C21Hf7Mo2Nb12W7 (#1), mid pair by GGA-PBEsol => density of states within about 0.4 eV of the Fermi energy 0.330 states/eV per atom
BMgPtRh2 (#123), Ga at the B position, 1/8 substitution by HSE12s => density of states within about 0.4 eV of the Fermi energy 0.479 states/eV per atom